| Compound | Space group | Functional | Volume [Å³ per atom] |
|---|---|---|---|
| Co$_3$MnTe$_4$ | P$\bar{4}$3m | DFT-r2SCAN | 26 |
| Sc$_2$GeP | Cmcm | DFT-r2SCAN | 19 |